r²SCAN+rVV10 predicts that the reaction Si-Si + H2 → Si-H + H-Si of one molecule with one Si-Si bond in hydrogenated amorphous silicon, with 10% H (modelled as H12Si108) (at one 2.36 Å bond picked as typical, with the attacked Si bonded to 4 Si, and the leaving Si to 4 Si at angles of 88°, 102° and 111° to the bond, at the transition state) (remark: a learned potential made the glass; other bonds change too) has a net charge on the attacked Si by Bader partitioning of 0.63 e, a QTAIM charge of the leaving Si atom of 0.13 e, a q_Bader(attacking H of the molecule) of -0.38 e and a Bader charge of the transferred hydrogen of -0.44 e.
DFT-r2SCAN gives an O atom (bonded to 1 In, 1 Ga and 1 Zn; 2.76 Å from the defect) at an O vacancy holding one H (charge -1; as H on metal; the missing O was bonded to 2 In and 1 Ga; nearest metals Zn at 1.5 Å, In at 1.9 Å, Zn at 2.1 Å, Zn at 2.6 Å and Ga at 3.0 Å) in amorphous InGaZnO4 cooled from the melt at 270 K/ps (remark: not checked against measurements; a learned potential made the glass; metals trap two of the electrons, and in HSE06 such forms are almost never as stable as charge +1; includes a lasting rearrangement of the glass; without the cell's charged background, about 0.2 eV higher per unit of positive charge; with the core hole its sign may differ) an initial-state contribution to the O 1s binding energy shift from the average over O atoms in the defect-free film of 0.07 eV and an initial-state O 1s core-level binding energy shift relative to the same atom in the defect-free structure of -0.18 eV.